DFT results

| Crystal | System | Theory | Remark | Energy of the transition state relative to the gas-phase reactant [eV] |
|---|---|---|---|---|
| reaction Ru(MeCp)2* → Ru(MeCp)* + (MeCp)* on Ru(0001) precovered with 1.3 (MeCp) per nm² | 1.59 nm² cell | RPBE//rev-vdW-DF2 | DFT didn't follow the whole path | 2.58 |